Calculated properties

Crystal, Space group, Case, Functional, Remark, Result, experimental value
Sr2SnNbO6, P4/mmm, -, SevenNet-0 (machine-learned potential), without LO-TO splitting, highest zone-center phonon frequency 617 cm-1, -
zinc-blende gallium(III) nitride, F-43m, "under biaxial strain of +3% in the (110) plane, other dimensions fixed", PBE, -, mean electron effective mass 0.13 m_e, "unstrained GaN (zincblende, F-43m): electron mass 0.15 m_e"
bcc elemental iron, -, -, r²SCAN, -, density of states within about 0.2 eV of the Fermi level 0.749 states/eV per atom; mean Fermi velocity 4.411 10⁵ m/s; spin polarisation near the Fermi level -67.59 %; largest spin moment on one atom 2.691 μB, "ordered moment 2.18 μB (for Fe, net of 3d and 4s parts, neutron diffraction)"
InAlPAs, P3m1, -, PBEsol0, -, computed smallest direct gap 2.076 eV, -